First-principles data

abstraction reaction Al(C2H5)3 + CH3 → Al(C2H4)(C2H5)2 + CH4 in the gas phase; transition-state theory with Eckart tunneling on PBE0-D3(BJ)//ωB97X-D3(BJ); log10 of the rate constant in cm³ molecule⁻¹ s⁻¹ (100 °C, high-pressure limit) -16.6; log10 of the rate constant in cm³ molecule⁻¹ s⁻¹ (200 °C, high-pressure limit) -15.9; log10 of the rate constant in cm³ molecule⁻¹ s⁻¹ (300 °C, high-pressure limit) -15.4; log10 of the rate constant in cm³ molecule⁻¹ s⁻¹ (400 °C, high-pressure limit) -15.0
first intermediate in the aqueous cleavage of the Si-O bond of SiF3-OSi(OH)F2 (a cluster model of SiO2) by HF with H3O⁺, 3 further explicit waters, etchant at 1 mol/L, its parts already together, associative path; at this point: adduct; B3LYP-D4/C-PCM; Si-O distance (bond to the leaving group) 1.657 Å
RuCp2 adsorbed on Si(100)-(2×1), with one NH2 and one H on each dimer, and every NH2 on the same side of the row, coverage 0.85 per nm², intact; r2SCAN+rVV10; net Bader charge on the adsorbate 0.03 e; vacuum level shift on adsorption -0.50 eV
Pd2PbBi (Cm), geometry optimized at the r²SCAN level, axis convention c < a < b; HSE06; mean Fermi velocity 7.69 ×10⁵ m/s